Crystal  Case  Method  Remark  Result
unpassivated (111)-oriented CoSi2 with a terminal Si-Co-Si trilayer  reaction HfCl4 → HfCl3* + Cl* at a full inhibitor layer of aniline (bound by aniline → C6H6N* + H*; 3.6 per nm²), less one molecule per cell,, 10 Pa gas pressure, 1.10 nm² cell  transition-state theory on optB88-vdW//r2SCAN+rVV10  not checked against measurements; an unconfirmed saddle; with estimated vibrations  Arrhenius activation energy of the reaction from the adsorbed state (250 °C) 0.20 eV; log10 of the rate constant of the reaction from the adsorbed state in s⁻¹ (250 °C) 11.2; log10 of the reverse rate constant in s⁻¹ (250 °C) 10.9; log10 of the forward rate per site in s⁻¹, ignoring the reverse reaction (250 °C) 4.1
bare W(110)  reaction Al(iBu)3 → C12H26Al* + H* (by C-H scission; Al(iBu)3 = triisobutylaluminium) at a full inhibitor layer of (dimethylamino)trimethylsilane (bound by SiMe3(NMe2) → SiC5H14N* + ½ H2; 2.0 per nm²), 1.48 nm² cell, gas at 10 Pa  transition-state theory on rev-vdW-DF2//r2SCAN+rVV10  not checked against measurements; the inhibitors move aside, over an unknown barrier; with estimated vibrations  Arrhenius activation energy of the reaction from the adsorbed state (250 °C) 1.40 eV; log10 of the rate constant of the reaction from the adsorbed state in s⁻¹ (250 °C) -1.7; log10 of the reverse rate constant in s⁻¹ (250 °C) 3.2; log10 of the reaction probability per collision (250 °C) -15.2
Ru(0001) precovered with one monolayer of H in threefold fcc hollows  reaction MoOCl4 → MoOCl3* + Cl*, 10 Pa gas pressure, 1.01 nm² cell  transition-state theory on optB88-vdW//r2SCAN+rVV10  r2SCAN+rVV10 missed its lab check on sticking probabilities; another reaction may be faster; crowded by its periodic images; the adsorbed molecule is an ion; the saddle may be that of another motion  Arrhenius activation energy of the reaction from the adsorbed state (250 °C) 0.84 eV; log10 of the rate constant of the reaction from the adsorbed state in s⁻¹ (250 °C) 4.5; log10 of the forward rate per site in s⁻¹, ignoring the reverse reaction (250 °C) 0.7
amorphous HfO2 surface with an OH density of 6.7 nm⁻²  reaction O-H* + LaCp3 → O-La(C5H5)2* + CpH (LaCp3 = tris(cyclopentadienyl)lanthanum) at a full inhibitor layer of butanethiol (bound by BuSH + OH* → C4H9S* + H2O; 3.3 per nm²), less one molecule per cell,, 10 Pa gas pressure, 1.19 nm² cell  transition-state theory on optB88-vdW//r2SCAN+rVV10  not checked against measurements; one patch of a glass that a learned potential made; with estimated vibrations  Arrhenius activation energy of the reaction from the adsorbed state (250 °C) 0.69 eV; log10 of the rate constant of the reaction from the adsorbed state in s⁻¹ (250 °C) 6.5; log10 of the reverse rate constant in s⁻¹ (250 °C) 8.9; Arrhenius activation energy of desorption of the gaseous product (250 °C) 0.74 eV; log10 of the rate constant of desorption of the gaseous product in s⁻¹ (250 °C) 9.2; log10 of the reaction probability per collision (250 °C) 0.0
clean TiN (100) facet  reaction [C6H6N]* + Si2Cl6 → Cl* + [C6H6N]Si(SiCl3)Cl2 at a full inhibitor layer of aniline (bound by aniline → C6H6N* + ½ H2; 4.5 per nm²), 10 Pa gas pressure, 1.78 nm² cell  transition-state theory on rev-vdW-DF2//r2SCAN+rVV10  not checked against measurements; a higher saddle may lie on the way; its electronic state is in doubt; with estimated vibrations  Arrhenius activation energy of the reaction from the adsorbed state (400 °C) 2.69 eV; log10 of the rate constant of the reaction from the adsorbed state in s⁻¹ (400 °C) -8.4
hydroxylated hexagonal La2O3(0001) (10.0 OH/nm²)  reaction [C6H6N]* + HfCl4 → Cl* + [C6H6N]HfCl3 at a full inhibitor layer of aniline (bound by aniline + OH* → C6H6N* + H2O; 3.3 per nm²), 10 Pa gas pressure, 1.20 nm² cell  transition-state theory on rev-vdW-DF2//r2SCAN+rVV10  not checked against measurements; from a constrained structure, not a true saddle; the constraint may raise the top; the products lie above the transition state; the slab has a lower form; the surface has many forms, and lower ones may exist; with estimated vibrations  Arrhenius activation energy of the reaction from the adsorbed state (250 °C) 0.45 eV; log10 of the rate constant of the reaction from the adsorbed state in s⁻¹ (250 °C) 8.8; log10 of the reaction probability per collision (250 °C) -5.8
clean Cu(111) surface  reaction CoCp(CO)2 → Co(CO)2* + C5H5* (CoCp(CO)2 = dicarbonyl(cyclopentadienyl)cobalt) at a full inhibitor layer of aniline (bound by aniline → C6H6N* + ½ H2; 5.4 per nm²), 10 Pa gas pressure, 1.48 nm² cell  transition-state theory on optB88-vdW//r2SCAN+rVV10  not checked against measurements; a surface atom is drawn up, over an unknown barrier; from a constrained structure, not a true saddle; its electronic state is in doubt; with estimated vibrations  Arrhenius activation energy of the reaction from the adsorbed state (250 °C) 2.79 eV; log10 of the rate constant of the reaction from the adsorbed state in s⁻¹ (250 °C) -14.3; log10 of the reaction probability per collision (250 °C) -27.5
amorphous SiO2 surface with an OH density of 4.1 nm⁻²  reaction O-H* + Co(iPr-amd)2 → O-Co(iPr-amd)* + HiPr-amd (Co(iPr-amd)2 = bis(N,N'-diisopropylacetamidinato)cobalt) at a full inhibitor layer of (dimethylamino)trimethylsilane (bound by SiMe3(NMe2) + H* → SiC3H9* + C2H7N; 2.8 per nm²), less one molecule per cell,, 10 Pa gas pressure, 1.45 nm² cell  transition-state theory on optB88-vdW//r2SCAN+rVV10  not checked against measurements; one patch of a glass that a learned potential made; the slab has a lower form; with estimated vibrations  Arrhenius activation energy of the reaction from the adsorbed state (250 °C) 0.37 eV; log10 of the rate constant of the reaction from the adsorbed state in s⁻¹ (250 °C) 7.4; log10 of the reverse rate constant in s⁻¹ (250 °C) 6.3; Arrhenius activation energy of desorption of the gaseous product (250 °C) 1.29 eV; log10 of the rate constant of desorption of the gaseous product in s⁻¹ (250 °C) 6.8; log10 of the reaction probability per collision (250 °C) -2.1
amorphous Si2N2O (1.7 NH2/nm², 3.4 OH/nm², 3.4 NH/nm²)  reaction O-H* + Mo(PhEt)2 → O-Mo(PhEt)(PhEt·H)* (Mo(PhEt)2 = bis(ethylbenzene)molybdenum), 10 Pa gas pressure, 1.18 nm² cell  transition-state theory on rev-vdW-DF2//r2SCAN+rVV10  this method missed its lab check on sticking probabilities; a higher saddle may lie on the way; a lower path may exist; an unconfirmed saddle; from a constrained structure, not a true saddle; its edge-sharing tetrahedra may be unusually reactive; one patch of a glass that a learned potential made; the slab has a lower form  Arrhenius activation energy of the reaction from the adsorbed state (250 °C) 1.27 eV; log10 of the rate constant of the reaction from the adsorbed state in s⁻¹ (250 °C) -0.4; log10 of the reverse rate constant in s⁻¹ (250 °C) 7.7; log10 of the forward rate per site in s⁻¹, ignoring the reverse reaction (250 °C) -7.7
amorphous Al2O3 with 7.2 OH per nm²  reaction [C7H5O2]* + MoCl5 → Cl* + [C7H5O2]MoCl4* at a full inhibitor layer of benzoic acid (bound by PhCOOH + OH* → C7H5O2* + H2O; 4.5 per nm²), 1.11 nm² cell, gas at 10 Pa  transition-state theory on rev-vdW-DF2//r2SCAN+rVV10  not checked against measurements; from a constrained structure, not a true saddle; one patch of a glass that a learned potential made; the slab has a lower form; with estimated vibrations  Arrhenius activation energy of the reaction from the adsorbed state (400 °C) 4.03 eV; log10 of the rate constant of the reaction from the adsorbed state in s⁻¹ (400 °C) -19.8; log10 of the reaction probability per collision (400 °C) -33.8
Si-OH/Ge-H-terminated Si0.5Ge0.5(100), every dimer having OH on its Si and H on its Ge, on alternate sides of the row  reaction Ge-H* + Ru(tmm)(CO)3 → Ge-Ru(CO)3(tmm·H)* (Ru(tmm)(CO)3 = tricarbonyl(trimethylenemethane)ruthenium), 10 Pa gas pressure, 1.22 nm² cell  transition-state theory on optB88-vdW//r2SCAN+rVV10  r2SCAN+rVV10 missed its lab check on sticking probabilities; one random arrangement of the alloy  Arrhenius activation energy of the reaction from the adsorbed state (250 °C) 1.60 eV; log10 of the rate constant of the reaction from the adsorbed state in s⁻¹ (250 °C) -2.6; log10 of the reverse rate constant in s⁻¹ (250 °C) -4.4; log10 of the reaction probability per collision (250 °C) -14.2
amorphous Si3N4 with 4.3×10¹⁴ cm⁻² NH2 and 4.3×10¹⁴ cm⁻² NH  reaction CCTBA → Co2(CO)5(C6H10)* + CO (CCTBA = dicobalt hexacarbonyl tert-butylacetylene), 10 Pa gas pressure, 1.16 nm² cell  transition-state theory on ωB97M-V//r2SCAN+rVV10  r2SCAN+rVV10 missed its lab check on sticking probabilities; a lower, reacted state exists; its edge-sharing tetrahedra may be unusually reactive; its electronic state is in doubt; one patch of a glass that a learned potential made; the adsorbed and transition states count from slightly different forms of the surface; the reference surface relaxed to a lower form; the slab has a lower form  Arrhenius activation energy of the reaction from the adsorbed state (250 °C) 1.22 eV; log10 of the rate constant of the reaction from the adsorbed state in s⁻¹ (250 °C) 2.8
hydroxylated monoclinic ZrO2(-111), with 4.5 bridging OH per nm², carrying the product of O-H* + MoCp2H2 → O-MoH2(C5H5)* + CpH  reaction MoH2(C5H5)* + H2 → MoH3(C5H5)* + H* (with that H on an atom that held the fragment), 10 Pa gas pressure, 1.33 nm² cell  transition-state theory on ωB97M-V//r2SCAN+rVV10  not checked against measurements; a higher saddle may lie on the way; an unconfirmed saddle; from a constrained structure, not a true saddle  Arrhenius activation energy of the reaction from the adsorbed state (250 °C) 0.48 eV; log10 of the rate constant of the reaction from the adsorbed state in s⁻¹ (250 °C) 6.6; log10 of the reverse rate constant in s⁻¹ (250 °C) 1.9; log10 of the forward rate per site in s⁻¹, ignoring the reverse reaction (250 °C) -1.0
bare Mo(110)  reaction Mo(CO)6 → Mo(CO)6* (between the inhibitors) at a full inhibitor layer of iodoethane (bound by EtI → C2H5* + I*; 2.6 per nm²), 1.54 nm² cell, gas at 10 Pa  transition-state theory on optB88-vdW//r2SCAN+rVV10  not checked against measurements; from a constrained structure, not a true saddle; the inhibitors move aside, over an unknown barrier; the top is only an upper limit; the top may be a constrained point on the way into the layer; with estimated vibrations  Arrhenius activation energy of the reaction from the adsorbed state (250 °C) 0.46 eV; log10 of the rate constant of the reaction from the adsorbed state in s⁻¹ (250 °C) 9.1; log10 of the reverse rate constant in s⁻¹ (250 °C) -5.6; log10 of the reaction probability per collision (250 °C) -4.3
OH-terminated wz-CoO(0001), 5.7 bridge-bonded OH per nm², a model for cobalt's native oxide  reaction MoCl5 → MoCl4* + Cl* at a full inhibitor layer of butylphosphonic acid (bound by BuPO3H2 → PC4H10O3* + H*; 2.8 per nm²), less one molecule per cell,, 10 Pa gas pressure, 1.40 nm² cell  transition-state theory on rev-vdW-DF2//r2SCAN+rVV10  not checked against measurements; from a constrained structure, not a true saddle; its electronic state is in doubt; this method nearly closes the oxide's gap; with estimated vibrations  Arrhenius activation energy of the reaction from the adsorbed state (400 °C) 0.13 eV; log10 of the rate constant of the reaction from the adsorbed state in s⁻¹ (400 °C) 12.2; log10 of the forward rate per site in s⁻¹, ignoring the reverse reaction (400 °C) 4.1
hydroxylated wz-ZnO(0001) slab with a bridging OH surface density of 5.6 nm⁻²  reaction Hf(NMe2)4 → Hf(NMe2)3* + NMe2* (Hf(NMe2)4 = tetrakis(dimethylamido)hafnium) at a full inhibitor layer of (dimethylamino)trimethylsilane (bound by SiMe3(NMe2) + H* → SiC3H9* + C2H7N; 2.8 per nm²), 10 Pa gas pressure, 1.44 nm² cell  transition-state theory on rev-vdW-DF2//r2SCAN+rVV10  not checked against measurements; an unconfirmed saddle; the polar slab has an unscreened field; with estimated vibrations  Arrhenius activation energy of the reaction from the adsorbed state (250 °C) 2.69 eV; log10 of the rate constant of the reaction from the adsorbed state in s⁻¹ (250 °C) -18.3; log10 of the forward rate per site in s⁻¹, ignoring the reverse reaction (250 °C) -29.6